[HISS] Al_Hf near the a-HfO2/a-Al2O3 interface, 2.2 Å from interface 2 in a-HfO2, coordinated by 6 O (remark: one site in one model; a metastable level in HSE06; not converged with the cell's size; the same calculation in HSE06 missed its lab check): (0/-1) charge transition level above the VBM of amorphous HfO2 = 1.88 eV
[DFT-HSE06] O_i near the a-HfO2/a-SiO2 interface, amorphous HfO2 layer, 5.3 Å away from interface 1, bonded to 2 oxygen when the charge is +2 and to 3 hafnium when it is -2 (remark: one site in one model; a metastable level; this method missed its lab check): (+2/+1) charge transition level above the VBM of amorphous HfO2 = 1.45 eV, EC − Et (+2/+1, a-HfO2) = 4.10 eV, (+2/+1) charge transition level above the VBM of amorphous SiO2 = 2.19 eV, EC − Et (+2/+1, a-SiO2) = 5.28 eV